DFT results

Calculations on trigonal BaOsFeO6 (P312, trigonal) with CHGNet 0.3.0 (machine-learned potential) (remark: without LO-TO splitting) yield a highest Γ-point phonon frequency of 637 cm^-1.